Computed values

ωB97M-V//PBE0-D3(BJ) predicts that the gas-phase reaction AuMe(PH3) → AuMe + PH3 (remark: this method missed its lab check) has a BDE at 298 K of 142.7 kJ/mol, a reaction free energy at 298 K and 1 bar of 102 kJ/mol, a reaction free energy at 500 K and 1 bar of 74 kJ/mol and a reaction free energy at 700 K and 1 bar of 46 kJ/mol.

PBE0-D3(BJ) predicts that the gas-phase reaction Ti(MeCp)(NMe2)3 → Ti(MeCp)(NMe2)2 + NMe2 (remark: not checked against measurements) has a BDE at 298 K of 258.4 kJ/mol and a molar reaction entropy Δ_rS_m at 298 K and 1 bar of 203 J/(mol K).

ωB97M(2)//PBE0-D3(BJ) gives the gas-phase reaction AlF3(thf) → AlF3 + THF (thf: tetrahydrofuran) (remark: this method missed its lab check) a BDE at 298 K of 159.5 kJ/mol.

ωB97M(2)//PBE0-D3(BJ) predicts that the gas-phase reaction Sc(acac)3 → Sc(acac)2 + acac (acac: acetylacetonato) (remark: not checked against measurements; the functionals disagree widely) has a BDE at 298 K of 496.1 kJ/mol.